- Cd8S6TeSe (No. 6): Stillinger-Weber (force field) bulk modulus K 57 GPa